Calculated properties

Formula, Symmetry, Case, Method, Remark, Result
LaOsGe3, I4mm, -, vdW-DF3-opt1, -, E_form -0.5 eV atom⁻¹
tetragonal BiCdCs, "P4/nmm, no. 129", -, PBEsol, without LO-TO splitting, maximum zone-center phonon frequency (no LO-TO splitting) 121 cm^-1
trigonal InN3ScY, "P3m1, no. 156", -1% (0001) biaxial strain, PBEsol on HSE06 bands with spin–orbit coupling, -, directionally averaged electron mobility at room temperature 199.5 cm2/V·s; mean μe in the strained plane at room temperature 209.2 cm2/V·s; out-of-plane component of the electron mobility μn under in-plane strain (300 K) 180.0 cm2/V·s
Li2TiTeO6, R3, -, SCAN+rVV10, -, orientationally averaged effective hole mass (harmonic average) 3.297 m0
monoclinic ordered Cs0.5Rb0.5AlS2, "C2, no. 5", -, N12-SX, -, computed Eg (direct) 4.545 eV
cubic F6InKNaRb, "F-43m, no. 216", -, PET-MAD-S 1.6 (machine-learned potential), -, θD from the mean sound velocity 320.6 K
rhombohedral Al2CNOY, "R-3m, no. 166", -, HISS, -, computed Eg 1.3 eV
orthorhombic AlF5KRb, "Pmmm, no. 47", +3% [010]/[100] shear strain, vdW-DF3-opt2, -, computed Eg 6.0 eV